Computed values

RPBE ΔSCF on r²SCAN+rVV10 geometries predicts that a surface Rh atom (bonded to 9 Rh, and to S of the adsorbate; 0.1 Å above the adsorbate-free surface's top heavy atom; one of 3 alike) beside reacted SOCl2 (split into OS (on Rh) and 2 × Cl (on Rh)) on adsorbate-free Rh(111) (adsorbate coverage of 1.01 per nm²) (remark: other products may be lower) has a Rh 3d5/2 BE (vs. EF, one-point calibration to experiment) of 307.01 eV and a binding energy offset of the rhodium 3d5/2 photoemission peak from the substrate's own peak of -0.21 eV.